DFT results

Calculations on Co2HfSc(110) (P4/mmm) (4.4 Å thick) with PBEsol yield a surface energy per unit area of 1.8 J/m^2.
With MACE-MPA-0 (machine-learned potential), we obtain for Cu2PtCo (P4mm) (remark: without LO-TO splitting) a top zone-centre optical mode of 227 1/cm.
With PET-OMAD-S (machine-learned potential), we obtain for PtRh2(001) (I4/mmm) (11.5 Å thick) a surface energy per unit area of 2.8 J/m^2.
With PET-OMAD-S (machine-learned potential), we obtain for Sn5In3Pd6 (Cm) an average volume per atom of 21 Å³ per atom.
With mBEEF, we obtain for the S_Se defect (next to 5 Ag and 1 Te) in Ag4TeSe5 (I4/m) (on 1 of 15 sublattice sites) a density of electronic states g(E) within roughly 0.4 eV on either side of the Fermi level of 0.467 states/eV per atom.
With r2SCAN+D3(BJ), we obtain for a freestanding sheet of indium(II) telluride (R-3m) (3-layer slab) an ionization potential of 5.1 eV.
With PET-OMat-S (machine-learned potential), we obtain for AlIn2As3(10-10) (P6_3mc) (10.9 Å thick) a surface energy per unit area of 0.4 J/m^2.
Calculations on hafnium monosilicide (Fm-3m) with r²SCAN yield a bulk modulus K of 124 GPa.